- H<sub>4</sub>GeNCl<sub>3</sub> in R3, under 1 GPa pressure: r2SCAN+rVV10 volume 16.1 Å³ per atom
- LiAgGa<sub>2</sub>S<sub>4</sub> in I-42m, -1.2% isotropic strain within the (001) plane: HSE06 volume 20.5 Å³ per atom
- BiPSe<sub>2</sub>I<sub>2</sub> in Pm: LDA volume 30.6 Å³ per atom
- CaCo<sub>2</sub>SiP in Fmm2: HSE06 volume 13.9 Å³ per atom